Simulation summary

MgO (Fm-3m), Na on Mg's site next to interstitial H, charge -1, spin 1/2, about C3v symmetry, nucleus: Mg with 6 O at 2.05 to 2.14 Å, 3.45 Å from the atom with the most spin, mean of 6 alike
functional: DD-PBE0 on HSE06 geometries
remark: this charge is never the stable one; the isotropic part lacks core polarization
²⁵Mg isotropic hyperfine coupling constant: -0.24 MHz
anisotropic ²⁵Mg hyperfine coupling constant b (A∥ = a + 2b): -0.12 MHz